Computed values

Task: estimate the DFT (r2SCAN) result for MgPd2Al (Fm-3m) (remark: doubtful).
Answer: mean Fermi velocity 9.538 10⁵ m/s

Q: What does DFT (r2SCAN) give for rhombohedral Ti4W (R-3m)?
A: The lowest optical phonon at the zone centre (negative if imaginary) is 41.40 cm⁻¹.

Task: estimate the DFT (r2SCAN) result for PbCdSSe (P3m1).
Answer: computed band gap 1.69 eV

Q: What does SCAN+rVV10 give for triclinic Hg2I4BrCl (P1)?
A: The formation energy is -0.55 eV per atom.